| compound | symmetry | theory | remark | E_form [eV/atom] |
|---|---|---|---|---|
| LaGa3 | I4/mmm | PET-OMat-S (machine-learned potential) | - | -0.5 |
| MnLi2SiTe4 | I-42m | PET-OMat-S (machine-learned potential) | - | -0.4 |
| iridium diboride | Pmmn | DFT-HSE06 | doubtful: it includes the strain energy of another functional's geometry | -0.1 |
| Gd2YMn4Sn4 | Immm | MS0 | not the ground state; doubtful: it includes the strain energy of another functional's geometry | -0.4 |